Crystal	System	Method	Remark	Result
gas-phase reaction B(tBu)3 → B(tBu)2 + tBu	-	ωB97M-V//PBE0-D3(BJ)	not checked against measurements	bond-breaking enthalpy at 298 K 318.5 kJ/mol; reaction free energy at 298 K and 1 bar 248 kJ/mol; reaction free energy at 500 K and 1 bar 199 kJ/mol; reaction free energy at 700 K and 1 bar 152 kJ/mol
gas-phase reaction AsEtCl2 → AsCl2 + Et	-	r2SCAN-D4//PBE0-D3(BJ)	-	bond-breaking enthalpy at 298 K 230.3 kJ/mol
gas-phase reaction SiH3(iPr) → SiH3 + iPr	-	PBE0-D3(BJ)	-	bond-breaking enthalpy at 298 K 321.0 kJ/mol; reaction entropy at 298 K and 1 bar 177 J/(mol K)
gas-phase reaction GaMe2Et → GaMe2 + Et	-	PBE0-D3(BJ)	not checked against measurements	bond-breaking enthalpy at 298 K 283.2 kJ/mol; reaction entropy at 298 K and 1 bar 176 J/(mol K)
gas-phase reaction ZrCl(OH)3 → Zr(OH)3 + Cl	-	ωB97M-V//PBE0-D3(BJ)	not checked against measurements	bond-breaking enthalpy at 298 K 499.0 kJ/mol; reaction free energy at 298 K and 1 bar 462 kJ/mol; reaction free energy at 500 K and 1 bar 438 kJ/mol; reaction free energy at 700 K and 1 bar 414 kJ/mol
gas-phase reaction W(CO)5(py) → W(CO)5 + pyridine	py: pyridine	ωB97M(2)//PBE0-D3(BJ)	this method missed its lab check	bond-breaking enthalpy at 298 K 168.8 kJ/mol
gas-phase reaction ZrMe3 → ZrMe2 + Me	-	ωB97M(2)//PBE0-D3(BJ)	not checked against measurements; a ground state's spin is unsure	bond-breaking enthalpy at 298 K 318.1 kJ/mol
gas-phase reaction Y(iBu)Cl2 → YCl2 + iBu	-	PBE0-D3(BJ)	not checked against measurements	bond-breaking enthalpy at 298 K 273.7 kJ/mol; reaction entropy at 298 K and 1 bar 182 J/(mol K)
the gas-phase reaction Zr(vinyl)4 → Zr(vinyl)3 + vinyl	-	r2SCAN-D4//PBE0-D3(BJ)	not checked against measurements	bond-breaking enthalpy at 298 K 288.7 kJ/mol
gas-phase reaction PBr2 → PBr + Br	-	ωB97M-V//PBE0-D3(BJ)	-	bond-breaking enthalpy at 298 K 258.1 kJ/mol; reaction free energy at 298 K and 1 bar 224 kJ/mol; reaction free energy at 500 K and 1 bar 201 kJ/mol; reaction free energy at 700 K and 1 bar 178 kJ/mol
gas-phase reaction Cr(PF3)4 → Cr(PF3)3 + PF3	-	CCSD(T)//PBE0-D3(BJ)	a ground state's spin is unsure	bond-breaking enthalpy at 298 K 174.0 kJ/mol
the gas-phase reaction AlCl2(NEt2) → AlCl2 + NEt2	-	ωB97M-V//PBE0-D3(BJ)	not checked against measurements	bond-breaking enthalpy at 298 K 389.3 kJ/mol; reaction free energy at 298 K and 1 bar 333 kJ/mol; reaction free energy at 500 K and 1 bar 294 kJ/mol; reaction free energy at 700 K and 1 bar 254 kJ/mol
the gas-phase reaction Fe(CO)4(PH3) → Fe(CO)4 + PH3	-	ωB97M-V//PBE0-D3(BJ)	this method missed its lab check; unsure, as CCSD(T) disagrees; a ground state's spin is unsure	bond-breaking enthalpy at 298 K 115.6 kJ/mol; reaction free energy at 298 K and 1 bar 62 kJ/mol; reaction free energy at 500 K and 1 bar 25 kJ/mol; reaction free energy at 700 K and 1 bar -12 kJ/mol
gas-phase reaction IrCp(CO)(OH2) → IrCp(OH2) + CO	-	CCSD(T)//PBE0-D3(BJ)	not checked against measurements	bond-breaking enthalpy at 298 K 272.2 kJ/mol
gas-phase reaction InMe2(OSiMe3) → InMe2 + OSiMe3	-	PBE0-D3(BJ)	not checked against measurements	bond-breaking enthalpy at 298 K 392.2 kJ/mol; reaction entropy at 298 K and 1 bar 177 J/(mol K)
gas-phase reaction Hf(NMe2)3(NiPr2) → Hf(NMe2)3 + NiPr2	-	PBE0-D3(BJ)	not checked against measurements	bond-breaking enthalpy at 298 K 376.2 kJ/mol; reaction entropy at 298 K and 1 bar 205 J/(mol K)